Q: What does transition-state theory on r2SCAN+rVV10 give for tetrakis(tert-butoxo)hafnium adsorbed on a full inhibitor layer of trimethoxy(propyl)silane (bound by Si(nPr)(OMe)3 + H* → SiC5H13O2* + CH4O; 2.8 per nm²), less one molecule per cell, on amorphous SiO2 with 4.1 OH per nm² (1.45 nm² cell) (remark: not checked against measurements; crowded by its periodic images; one patch of a glass that a learned potential made; the slab has a lower form; with estimated vibrations)?
A: The Arrhenius activation energy for molecular desorption (250 °C) is 0.90 eV, the log10 of the pre-exponential factor for molecular desorption in s⁻¹ at 250 °C is 20.8, the log10 of the rate coefficient for molecular desorption in s⁻¹ at 150 °C is 10.1 and the log10 of the rate coefficient for molecular desorption in s⁻¹ at 250 °C is 12.2.